DFT results

With r2SCAN meta-GGA, we obtain for an O atom (bonded to 2 In and 1 Ga at 1.82 to 2.31 Å) in InGaZnO₄ (amorphous, low density, 4.75 g/cm³) (defect-free, melt-quenched sample 1) (remark: such values missed their lab check; a learned potential made the glass) a NQCC C_Q for ¹⁷O of 4.77 MHz and a quadrupole asymmetry parameter η of 0.15.